Crystal	System	Theory	Remark	Adsorption energy before reaction (negative if bound) [eV]	Reaction energy (from the separated reactants to the product) [eV]
α-cristobalite SiO2(101) terminated by 4.9 non-geminal single silanol groups per nm²	reaction O-AlMeCl* + O3 → O-AlCl(OOOMe)* (oxidant's insertion; following O-H* + AlMe2Cl → O-AlMeCl* + CH4; the grafted Al is bonded to one O and one OH of the surface), surface cell area 1.63 nm²	HSE06-D3(BJ)//r2SCAN+rVV10	not checked against measurements	-0.21	-3.45